Computed values

DFT-r2SCAN predicts that Al3B2LiO8 (space group P21/m) has a theoretical hydrostatic band-gap deformation potential (∂E_g/∂ ln V) of -9.41 eV, a band gap pressure coefficient of 59.3 meV per GPa and a theoretical direct-gap volume deformation potential a_V of -9.41 eV.